Simulation summary

Calculations on a surface W atom (bonded to 10 W, and to Cl and Si of the adsorbate; 0.1 Å above the adsorbate-free surface's top heavy atom; one of 5 alike) beside reacted Si2Cl6 (split into ClSi (on W), Cl2Si (on W) and 3 × Cl (on W)) on bare W(110) surface (0.88 nm⁻² coverage) with r2SCAN on r2SCAN+rVV10 geometries (remark: other products may be lower) yield an atoms-in-molecules (AIM) charge on W in the ground state of 0.27 e, a q_Bader(W) with the core hole (hole charge included) of -0.33 e and a peak-to-peak variation of the initial-state tungsten 4f7/2 shift among like atoms of 0.32 eV.